La3Bi2Te [P-3m1], (11-20) surface, 6.9 Å film
functional: r²SCAN+rVV10
surface energy γ: 1.1 J m-2

HfIrGe (11-20) surface [P6_3mc], 10.6 Å film
functional: LDA
remark: doubtful: it includes the strain energy of another functional's geometry
surface energy γ: 1.7 J m-2

CsPtF6 (11-20) surface [R-3m], 8.0 Å film
functional: BLYP
remark: doubtful: it includes the strain energy of another functional's geometry
surface energy γ: 0.1 J m-2

MoSi3C4 (010) surface [Cm], 4.6 Å film
functional: MS-PBEl
remark: doubtful: it includes the strain energy of another functional's geometry
surface energy γ: 2.1 J m-2

NaHS [R3m], (11-20) surface, 19.9 Å film
functional: r²SCAN+D4
surface energy γ: 0.3 J m-2

Sc5RuAu4 (101) surface [P4/mmm], 12.9 Å film
functional: r2SCAN
surface energy γ: 1.6 J m-2

SrCuGe (110) surface [I4_1md], 4.6 Å film
functional: SevenNet-0 (machine-learned potential)
surface energy γ: 0.6 J m-2

CoNiInSb (100) surface [P2_1], 4.9 Å film
functional: r²SCAN+SOC
surface energy γ: 0.5 J m-2